When [Mn(C5H7O2)(H2O)4]⁺(aq) (octahedral, sextet, ligand bound by 2 carbonyl O; ligand, in any protonation state: acetylacetonate) is calculated with B3LYP-D4/C-PCM with 12 explicit outer waters, the mean bond length from Mn to the ligand's carbonyl O is 2.138 Å, the average manganese–water bond length is 2.248 Å, the no. of H-bonds donated to outer H₂O is 8 and the total number of HBs accepted from the outer solvating waters is 4.